First-principles data

Calculations on WMoS6 (Cmmm) with AM05 (remark: doubtful: it includes the strain energy of another functional's geometry) yield an E_form of -0.06 eV/atom.
With PBE, we obtain for LiAg2 (Fd-3m) an E_form of -0.10 eV/atom.
Calculations on orthorhombic Mn2FePtNi4 (Pmm2, #25) with PBEsol yield an E_form of -0.07 eV/atom.
With PBE, we obtain for rhombohedral InBSb2 (R3m, #160) an E_form of 0.43 eV/atom.
Calculations on hexagonal InAlS3 (P6_3/mmc, #194) with PBEsol (remark: doubtful: it includes the strain energy of another functional's geometry) yield an E_form of -0.77 eV/atom.
Calculations on rhombohedral Pd5PbSi (R3m, #160) with SevenNet-l3i5 (machine-learned potential) yield an E_form of -0.32 eV/atom.
With PET-OMAD-S+D3(BJ) (machine-learned potential), we obtain for monoclinic W2Mo2S7Se (Pm, #6) an E_form of -1.01 eV/atom.
With PBE, we obtain for cubic La2MnFeO6 (Fm-3m, #225) an E_form of -2.52 eV/atom.
With r²SCAN, we obtain for LaGaAl2Sb4 (Cm) an E_form of -0.36 eV/atom.
With SevenNet-0 (machine-learned potential), we obtain for tetragonal LaTiO2Se (P4/mmm, #123) an E_form of -2.36 eV/atom.
With WC, we obtain for Pb2ZrTiO6 (P4/mmm) an E_form of -2.53 eV/atom.
Calculations on tetragonal BiNbO4 (I-4m2, #119) with RPBE (remark: doubtful: it includes the strain energy of another functional's geometry) yield an E_form of -1.82 eV/atom.